DFT results

Formula & Space group & Functional & Remark & Result \\
\hline
ordered Mg0.2Cd0.8O & I-4 & mTASK & - & hole effective mass mh* harmonically averaged over directions 0.776 m₀ \\
ordered SrS0.8Se0.2 & C2/m & TM & - & hole effective mass mh* harmonically averaged over directions 0.541 m₀ \\
BrI & Cmcm & rev-vdW-DF2 & doubtful: it relaxed to a cell whose proportions differ from the given one's by over 8% & hole effective mass mh* harmonically averaged over directions 0.485 m₀; Hill shear modulus 6.10 GPa; E_VRH 15.62 GPa; Poisson's ratio νH in the Hill approximation 0.280 \\
Ba3SrMg2S4Br4 & Amm2 & r2SCAN meta-GGA & doubtful & hole effective mass mh* harmonically averaged over directions 0.804 m₀ \\
Na2Sb2SeS3 & Pm & DFT (PBEsol) & doubtful & hole effective mass mh* harmonically averaged over directions 0.688 m₀ \\
SrH2S2 & P-3m1 & r2SCAN+D3(BJ) & - & hole effective mass mh* harmonically averaged over directions 0.876 m₀ \\
ZnSiO3 & Amm2 & PBEsol+D3 & doubtful & hole effective mass mh* harmonically averaged over directions 1.931 m₀ \\
In2Al3P4As & Imm2 & r2SCAN meta-GGA & - & hole effective mass mh* harmonically averaged over directions 0.403 m₀ \\